DFT results

## NbW₂MoS₈ in #44, neutral Mo_{W}, 24 atoms per supercell
optB88-vdW results
density of states within about 0.4 eV of the Fermi level: 0.297 states/eV per atom

## V₇Cr in #139, Ni_{Cr}, substituted fraction x = 1/4
LDA (VWN) results
density of states within about 0.4 eV of the Fermi level: 1.405 states/eV per atom